compound; space group; theory; result
Cs4Ce3YS8; R-3m; r²SCAN+rVV10; "energy separation to the next valence band of the same spin 0.00 eV; energy separation between the spin-up and spin-down valence-band maxima 0.03 eV"
TlCeP2S6; P21/c, No. 14; r²SCAN; "energy separation to the next valence band of the same spin 0.00 eV; energy separation between the spin-up and spin-down valence-band maxima 0.84 eV"
MnGe2F6; P21/c, No. 14; r²SCAN+U; energy separation to the next valence band of the same spin 0.21 eV
Ca3EuI8; R-3m; r²SCAN+rVV10; "energy separation to the next valence band of the same spin 0.00 eV; energy separation between the spin-up and spin-down valence-band maxima 2.52 eV"